Calculated properties

With LDA, we obtain for monoclinic Ca₂MnBiO₆ (C2/m, no. 12) (remark: not the ground state) a density of states N(E) averaged over approximately E_F ± 0.2 eV of 0.281 states/eV per atom, a spin polarisation in the vicinity of the Fermi level of 25.67 % and a highest spin magnetic moment among all atomic sites of 2.893 μ_B.
With HSE06, we obtain for a sheet of CdCl2-type CoCl2 (R-3m) (3 layers) an E_vac − E_CBM of 4.03 eV.
With PET-MAD-S 1.6 (machine-learned potential), we obtain for neutral Rh on the Sc site (site 1 of 2) in tetragonal Sc₂Rh₄ZnGa (P4/mmm, no. 123) (32-atom simulation cell, with respect to the elemental phases) a formation energy E_f of 2.99 eV.
With r²SCAN, we obtain for neutral P on the As site (site 1 of 3) in monoclinic Al₆PAs₃Sb₂ (Pm, no. 6) (24-atom simulation cell, with respect to the elemental phases) a formation energy E_f of -0.14 eV.
Calculations on As replacing Ge in orthorhombic Ba₅Ge₂Bi (Fmmm, no. 69) (sublattice concentration 1/8) with r2SCAN+SOC (remark: doubtful: it includes the strain energy of another functional's geometry) yield a substitution energy E_sub of -1.49 eV.
Calculations on tetragonal NbCo₂Al₃ (110) (P4/mmm, no. 123) (8.0 Å slab) with HSE06 yield a computed energy band gap of 0.00 eV.
Calculations on trigonal Ho₂CF₂ (P3̄m1, no. 164) with HSE06 yield a computed energy band gap of 1.67 eV.
With HSE06, we obtain for rhombohedral RbTlI₂ (101̄0) (R3̄m, no. 166) (8.7 Å slab) an E_vac − E_CBM of 2.44 eV.
With HSE06, we obtain for Ir3Cu (C2/m) a density of states N(E) averaged over approximately E_F ± 0.4 eV of 0.540 states/eV per atom.
Calculations on tetragonal La₂Pt₃NiGa₄ (P4̄m2, no. 115) with HSE06 yield a density of states N(E) averaged over approximately E_F ± 0.4 eV of 0.569 states/eV per atom.
With optB88-vdW, we obtain for K substituting for Ba in BaSr3Pd (Pm-3m) (1 in 8) a density of states N(E) averaged over approximately E_F ± 0.4 eV of 0.823 states/eV per atom.
Calculations on orthorhombic Ga₃Al₄N₃As₄ (Imm2, no. 44) with PBEsol yield a formation energy per atom of -0.34 eV per atom.
With MACE-MPA-0 (machine-learned potential), we obtain for Cd replacing Pd (next to 12 Pd) in monoclinic TiPd₇ (C2/m, no. 12) (sublattice concentration 1/28) a substitution energy E_sub of -0.89 eV.
Calculations on neutral S on the Se site (site 7 of 7) in trigonal Ti₂Sn₂SSe₇ (P3m1, no. 156) (36-atom supercell) with vdW-DF2 yield a computed energy gap between occupied and unoccupied states of 0.000 eV.
Calculations on the (100) surface of V7Ru (I4/mmm) (8.4 Å film) with PBEsol yield a γ_surf of 2.89 J m⁻².
Calculations on tetragonal Ta₄VMo (I4/mmm, no. 139) with r2SCAN+D3(BJ)-ATM yield a volume per atom of 16.7 Å^3/atom.
With MACE-MPA-0 (machine-learned potential), we obtain for P substituting for Ge in GeBiTe3 (P-1) (1 in 6) a substitution energy E_sub of 0.79 eV.
With r²SCAN, we obtain for tetragonal V₂Ru₃ (I4/mmm, no. 139) a density of states N(E) averaged over approximately E_F ± 0.4 eV of 0.797 states/eV per atom.
Calculations on cubic CaLaAuZn (F4̄3m, no. 216) with WC yield a density of states N(E) averaged over approximately E_F ± 0.4 eV of 0.681 states/eV per atom.
With r²SCAN, we obtain for a neutral Rh vacancy (site 3 of 3) in Rh5Pt2 (I4/mmm) (35-atom cell, Rh-rich) a formation energy E_f of 1.88 eV.
With HSE06, we obtain for monoclinic Tl₂HgBr₄ (110) (C2/m, no. 12) (8.4 Å slab) a computed smallest valence-to-conduction band gap at the same k-point of 3.876 eV.
With PET-OMAD-S (machine-learned potential), we obtain for C replacing B (site 3 of 4) in monoclinic FeCo₂NiB₄ (Pm, no. 6) (sublattice concentration 1/16) a substitution energy E_sub of 2.04 eV.
Calculations on tetragonal CoNi₂Cu (110) (P4/mmm, no. 123) (5.2 Å slab) with HSE06 (remark: doubtful: the run may have ended in a false, metastable or unconverged electronic or spin state) yield a vacuum work function of 4.40 eV.
Calculations on a (100) slab of YHfSb (slab thickness of about 8 Å, indexed in the ordered cell, Y atoms nearest the surface replaced with Gd) with PBEsol yield a magnetic moment of 1.34 μB per atom.
With PBEsol, we obtain for the (110) surface of HfPdNi (I4mm) (6.9 Å film) a γ_surf of 1.78 J m⁻².
With PBEsol, we obtain for Zn replacing B in rhombohedral Ba₂MgB₂O₆ (R3̄m, no. 166) (sublattice concentration 1/8) a net spin magnetisation per cell of 0.997 μ_B and a highest spin magnetic moment among all atomic sites of 0.177 μ_B.
With LDA, we obtain for a nanosheet of triclinic Te₂O₃F₂ (P1̄, no. 2) (2 ML) a computed energy band gap of 3.53 eV.
With r²SCAN, we obtain for Ca3Ga2Ge2 (Immm) a lattice parameter along the a axis of 4.077 angstrom, a b lattice parameter of 4.514 angstrom, a c-axis lattice parameter of 18.24 angstrom, a mass density of 4.007 g/cm3, an average nearest-neighbor distance of 2.757 angstrom and a minimum nearest-neighbour distance of 2.408 angstrom.
With r²SCAN, we obtain for Be replacing Mg in tetragonal MgGeAs₂ (I4̄2d, no. 122) (sublattice concentration 1/10) a lattice parameter along the a axis of 5.884 angstrom, a c-axis lattice parameter of 11.16 angstrom, an avg. dopant–NN distance (4 neighbors) of 2.344 angstrom and a relative change in mean atomic volume of -1.996 %.
With r²SCAN, we obtain for a neutral Sn-on-Si antisite in Zr5Sn3Si (P63/mcm) (36-atom cell) a mean outward displacement of first-shell atoms from the defect site of 0.108 angstrom and a max. displacement of host atoms of 0.139 angstrom.
Calculations on a neutral Fe vacancy (10-fold site) in YTi2Fe9 (R-3m) (36-atom cell) with r²SCAN (remark: doubtful) yield a density of states N(E) averaged over approximately E_F ± 0.4 eV of 0.585 states/eV per atom, a spin polarisation in the vicinity of the Fermi level of -36.85 %, a net spin magnetisation per cell of 51.17 μ_B and a highest spin magnetic moment among all atomic sites of 2.743 μ_B.
With r²SCAN, we obtain for S substituting for N (site 5 of 6) in HfZr4NbN6 (P3m1) (1 in 18) a density of states N(E) averaged over approximately E_F ± 0.4 eV of 0.341 states/eV per atom.